Calculated properties

crystal  system  method  remark  result
decomposition of adsorbed COOH to adsorbed CO and adsorbed OH on Al/Ir-terminated IrAl(110)  -  optB88-vdW//rev-vdW-DF2  the same calculation in rev-vdW-DF2 missed its lab check  activation barrier from the adsorbed reactant 0.78 eV
the reaction CH3CH* → CH2CH* + H* on Ni/Si-terminated NiSi(111)  -  rev-vdW-DF2  this method missed its lab check  activation barrier from the adsorbed reactant 1.31 eV
surface reaction CH3C(CH2)C(CH2)CH2_ads → CH3C(CH)C(CH2)CH2_ads + H_ads on single-crystal Ru(10-15)  -  optB88-vdW//rev-vdW-DF2  the same calculation in rev-vdW-DF2 missed its lab check  activation barrier from the adsorbed reactant 0.63 eV
SiF* → F* + Si* on Rh(111)  -  rev-vdW-DF2  this method missed its lab check  activation barrier from the adsorbed reactant 1.93 eV
B-precovered Ir(111) (23.3 × 10¹⁴ B cm⁻²): H2* → 2 H*  slab area 1.03 × 10⁻¹⁴ cm² per cell  rev-vdW-DF2  this method missed its lab check on clean surfaces' barriers; the search may have missed a lower arrangement of the layer  activation barrier from the adsorbed reactant 0.31 eV; reverse activation barrier from the separately adsorbed products 1.73 eV; energy of the transition state relative to the gas-phase reactant 0.22 eV
reaction Ni(iPr-amd)2* → Ni(CH3CH(CH2)NC(CH3)NCH(CH3)CH3)(iPr-amd)* + H* on Al/Ni-terminated NiAl(110) precovered with 21.9 Ni per nm²  1.64 nm² cell, iPr-amd: N,N'-diisopropylacetamidinate  optB88-vdW//rev-vdW-DF2  the same calculation in rev-vdW-DF2 missed its lab check on clean surfaces' barriers; the barrier may be far too high, as the path may not begin at the reactant's lowest pose  activation barrier from the adsorbed reactant 0.95 eV; energy of the transition state relative to the gas-phase reactant -2.98 eV
surface reaction Mo(acac)2(ads) → Mo(CH3C(O)CC(CH3)O)(acac)(ads) + H(ads) on Mo(110)  acac: acetylacetonate  rev-vdW-DF2  this method missed its lab check  activation barrier from the adsorbed reactant 1.20 eV
the reaction CH3CH(CH3)NCH2* → CH3CH(CH3)NCH* + H* on Al/Co-terminated CoAl(110)  -  rev-vdW-DF2  this method missed its lab check  activation barrier from the adsorbed reactant 0.04 eV; energy of the transition state relative to the gas-phase reactant -2.07 eV
splitting of chemisorbed CH3NH into adsorbed CH3N and a hydrogen adatom on Si-terminated C54-type TiSi2(111)  -  RPBE//rev-vdW-DF2  -  activation barrier from the adsorbed reactant 1.10 eV
the reaction Ta(NH2)F5* → Ta(NH2)F4* + F* on N-terminated ε-TaN(10-11)  -  RPBE//rev-vdW-DF2  a bond is so stretched that an adsorbate may be little more than its pieces; the path may not begin at the reactant's pose; the saddle is mainly another motion than the bond's breaking; the top lies below the separated reactants or products  activation barrier from the adsorbed reactant -0.23 eV
surface reaction CH3CH(CH3)OH_ads → CH3C(CH3)OH_ads + H_ads on single-crystal W(110)  -  r2SCAN+rVV10//rev-vdW-DF2  the same calculation in rev-vdW-DF2 missed its lab check  activation barrier from the adsorbed reactant 0.83 eV; energy of the transition state relative to the gas-phase reactant -0.38 eV
dissociation of adsorbed N(CH3)2 into adsorbed CH3NCH2 and H on Mo/N-terminated β-Mo2N(001)  -  optB88-vdW//rev-vdW-DF2  the same calculation in rev-vdW-DF2 missed its lab check  activation barrier from the adsorbed reactant 0.58 eV
elementary step SiFI2* + * → SiFI* + I* on tetragonal MoSi2(112) with Si termination  -  rev-vdW-DF2  this method missed its lab check  activation barrier from the adsorbed reactant 0.04 eV